According to SevenNet-0 (machine-learned potential), CuAg$_{3}$Br$_{2}$Cl$_{6}$ in Cm (remark: doubtful: it includes the strain energy of another functional's geometry) has an energy of mixing ΔE$_{mix}$ (reference states: Ag$_{2}$BrCl$_{3}$ and Cu$_{2}$BrCl$_{3}$, both in space group Pm) of -9.713 meV atom⁻¹.